the aqueous cleavage of the Si-O bond of Si(OH)3-OSi(OH)3 (a cluster model of SiO2) by H3PO4 with H3O⁺ (3 further explicit waters, etchant at 1 mol/L, its parts already together, associative path) was studied in ωB97M-V/SMD//B3LYP-D4 (remark: this method missed its lab check), where its E_elec(RC) rel. to isolated reactants equals -58.5 kJ mol⁻¹, its ΔE_elec of TS1 (Si–O formation, H transfer) vs. separated reactants equals -17.7 kJ mol⁻¹, its ΔE_el(separated reactants → intermediate adduct) equals -50.7 kJ mol⁻¹, its electronic energy change from the separated reactants to the second transition state, in which the Si–O bond is cleaved and 2 H transfers take place equals -2.1 kJ mol⁻¹ and its electronic energy of the post-reactive complex measured from the reactants at infinite separation equals -44.8 kJ mol⁻¹. Within DFT-r2SCAN, wurtzite ZnO with uncompensated vacancies on 4.17% of the O sites (stress-free, Zn48O46 cell) (remark: not checked against measurements) is found to have a κ_⊥ (static, perpendicular to c, fixed strain) of 9.36 and a low-frequency dielectric constant for E ∥ c, clamped cell of 10.09. Within r²SCAN+rVV10, a surface O atom (bonded to 3 Mo, and to Ti of the adsorbate; 0.1 Å above the adsorbate-free surface's top heavy atom) beside reacted TiCl4 (split into Cl2Ti (on Mo and O) and 2 × Cl (on Mo)) on Mo(110) surface with a 1/2 ML (2×1) oxygen overlayer in threefold sites (adsorption density 0.89 nm⁻²) (remark: other products may be lower) is found to have a shortest O–Mo bond of 2.07 Å, a longest O–Mo bond length of 2.16 Å and an O–Ti bond length to the adsorbate of 1.93 Å. the Σ43 (335)[1-10] symmetric tilt grain boundary in fcc Cu was studied in RPBE (remark: not checked against measurements; the work of separation may be too high; may not be converged; may depend on the cell's size), where its ideal work of separation equals 1.99 J m-2. wurtzite Al0.75Sc0.25N with 8.33% B on the cation sublattice ((0001) thin film under 0% biaxial strain, one quasirandom Al32Sc12B4N48 supercell) was studied in DFT (LDA) (remark: not checked against measurements), where its longitudinal wave velocity along the c axis at constant electric displacement equals 9.07 km/s. Within r²SCAN on r²SCAN+rVV10 geometries, reacted C2F4 (turned into C2HF4O (with OH from the slab, on Si)) on (101) face of alpha-cristobalite SiO2 carrying 4.9 hydroxyls per square nanometre as single silanols (adsorption density 0.61 nm⁻²) (remark: other products may be lower) is found to have a vacuum level (VL) shift due to the adsorbate, referenced to the adsorbate-free surface of 0.29 eV. Within spin-polarized r²SCAN+rVV10 on geometries relaxed without spin, an MFM capacitor at 0 V (ferroelectric: tetragonal P4mm PbTiO3 (001), both electrodes: V (001)) (16 cation planes thick, ending in TiO2 below and PbO above, bcc V strained to fit the film, abrupt single-domain model, polarized away from the top interface) (remark: the same calculation in HSE06 missed its lab check; the electrode is strained by up to 7.9%; sensitive to the k-mesh; carriers spilled into the film in r2SCAN+rVV10, so barriers and fields reflect a pinned band edge, not the interface) is found to have an n-type SBH (polarization away from the interface) of -0.03 eV, an n-type SBH (polarization into the interface) of -0.24 eV, a hole Schottky barrier height with polarization pointing away from the interface of 2.03 eV and a hole barrier Φ_h at the interface with positive bound polarization charge of 2.24 eV. Within HSE06 on r²SCAN geometries, an In atom (bonded to 5 O; 2.87 Å from the defect) at interstitial H (charge +1; as a hydroxyl; nearest metals Zn at 2.5 Å, Zn at 2.6 Å, Ga at 2.7 Å, In at 2.7 Å and In at 2.9 Å) in a-In–Ga–Zn–O with cation ratio In:Ga:Zn = 2:2:1 (remark: such values missed their lab check, which had only other elements; a learned potential made the glass) is found to have a ¹¹⁵In C_Q of 201 MHz. Mo(N(CH3)2)2 adsorbed on Si-terminated hexagonal MoSi2(10-11) was studied in r²SCAN+rVV10//rev-vdW-DF2 (remark: the same calculation in rev-vdW-DF2 missed its lab check), where its E_f (vs. Mo(s), CH4(g), NH3(g), H2(g)) equals 2.82 eV. transfer of one H atom from adsorbed cyclo[CH2CH2CH2CH2CH2] to the surface, giving cyclo[CH2CH2CH2CH2CH]*, on the aluminum-terminated (100) facet of RuAl was studied in RPBE//rev-vdW-DF2, where its E_a,app (from the gas-phase reactant) equals 1.71 eV. As migration by the vacancy mechanism in diamond cubic Si in Fd-3m (path: the lowest for long-range travel, on Si's site, paired with a vacancy of Si, charge -1) was studied in DFT-r2SCAN (remark: a change of spin could lower the barrier), where its diffusion energy barrier equals 1.37 eV. Within LDA on r²SCAN+rVV10 geometries, a free-standing (101) film of 3 cation layers cut from non-polar orthorhombic (Pbcn) ZrO2 (indexed on a 5.0 × 5.6 × 5.2 Å cell, bare) (remark: not checked against measurements; the Pbcn crystal isn't quite a minimum; the film left that phase as it relaxed, and what it became depends on the search) is found to have a surface excess energy per unit area relative to the parent crystal, averaged over both sides of 1.365 J m-2, an energy with respect to the bulk monoclinic (P21/c) phase of 1349.9 meV per cation and a magnitude of the vacuum potential step across the slab of 0.03 eV.